cubic Ba2O6RhSb (space group Fm-3m, cubic); DFT (r2SCAN); Sb–O nearest-neighbor distance 1.98 angstrom; Rh–O nearest-neighbor distance 2.08 angstrom; Ba–O nearest-neighbor distance 2.87 angstrom
tetragonal MgSe5Y4 (space group I4/m, tetragonal); DFT (r2SCAN); Mg–Se nearest-neighbor distance 2.71 angstrom; Y–Se nearest-neighbor distance 2.85 angstrom
TiCo6Al (space group P4/mmm); DFT (r2SCAN); Co–Al nearest-neighbor distance 2.51 angstrom; minimum Co–Co interatomic distance 2.51 angstrom; Ti–Co nearest-neighbor distance 2.55 angstrom
Ti6In2H (space group Fm-3m); DFT (r2SCAN); Ti–H nearest-neighbor distance 2.08 angstrom; Ti–In nearest-neighbor distance 2.95 angstrom